Computed values

- rhombohedral Ca2ZnTeO6 (space group R3), Sc_Ca (site 1 of 2), 1 out of 6: HSE06 (remark: doubtful: it includes the strain energy of another functional's geometry) ΔE_sub -0.13 eV
- tetragonal BaMgPt2Al intermetallic (space group I-4m2), Pd_Pt, 1 out of 10: r2SCAN ΔE_sub 0.67 eV
- tetragonal TiPd2 intermetallic (space group I4/mmm), Cd_Ti, 1 out of 9: PET-MAD-S 1.6 (machine-learned potential) ΔE_sub 1.18 eV
- tetragonal Mg2RuPt9 intermetallic (space group P4/mmm), Ir_Pt (site 3 of 4), 1 out of 18: HSE06 (remark: doubtful: it includes the strain energy of another functional's geometry) ΔE_sub 0.78 eV
- tetragonal vanadium cobalt antimonide (V4Co5Sb5) (space group I-4), Hf_V, 1 out of 8: LDA (remark: doubtful: it includes the strain energy of another functional's geometry) ΔE_sub -0.50 eV
- tetragonal Ag2Cu3 intermetallic (space group P4_2/m), Cd_Cu (next to 6 Ag and 6 Cu), 1 out of 18: r2SCAN ΔE_sub -0.07 eV
- cubic BaFeO3 (space group Pm-3m), Zr substituting for Ba, 1 in 8: HSE06 (remark: doubtful: it includes the strain energy of another functional's geometry) ΔE_sub -3.24 eV
- tetragonal scandium palladium telluride (Sc2Pd8Te) (space group P4/mmm), Y_Sc, 1 out of 6: MS-B86bl (remark: doubtful: it includes the strain energy of another functional's geometry) ΔE_sub 0.19 eV
- hexagonal PdCu2Sn2 intermetallic (space group P-6m2), Li_Pd, 1 out of 6: r2SCAN ΔE_sub 0.50 eV
- trigonal Au2Cu4Sn3Bi3 intermetallic (space group P3m1), Ag_Au (next to 6 Bi and 2 Cu), 1 out of 6: r2SCAN ΔE_sub 0.31 eV
- tetragonal yttrium platinum arsenide (YPt3As) (space group I4mm), Ag_Pt (8-fold site), 1 out of 15: N12 (remark: doubtful: it includes the strain energy of another functional's geometry) ΔE_sub 1.12 eV
- Y8C3NSe4 (space group R-3m), Te substituting for Se (site 1 of 2), 1 in 8: LDA (remark: doubtful: it includes the strain energy of another functional's geometry) ΔE_sub 1.57 eV